Simulation summary

Na2AgAs (space group Cmcm), on the lattice of Na2AgSb | DSH | calculated band gap: 1.07 eV
Pt2NiAl3 (space group R3m, #160), (11-20) biaxial strain, ε = +0.5% | GGA-PBEsol (remark: without LO-TO splitting) | highest-frequency Γ mode without LO–TO splitting: 325 cm-1
Ni6AgSb (space group P-6m2, #187) | GGA-PBEsol | elastic stiffness coefficient c13: 135.2 GPa | elastic stiffness coefficient c33: 321.2 GPa | elastic stiffness coefficient c44: 55.01 GPa | max. atomic spin moment ms: 0.163 μ_B | Poisson's ratio (Hill): 0.354 | speed of sound (longitudinal, polycrystalline): 5.238 km/s
Rb2CdF2I2 (space group I4/mmm) | GGA-PBEsol | formation enthalpy: -1.88 eV/atom
Sr4Zn2SbAsBi2 (space group Cm, #8) | HSE06 | calculated band gap: 0.59 eV
TiAgNiAl (space group F-43m, #216), using the TiRhNiAl cell parameters | GGA-PBEsol | magnetic moment per atom: 0.00 μB per atom
Ba4As2BrI (space group R-3m, #166) | HSE06 | calculated direct band gap: 1.867 eV
SnGeBi2Te5 (space group R3m, #160), [1-100] axis strained uniaxially by +0.8% | r2SCAN0 | calculated direct band gap: 0.957 eV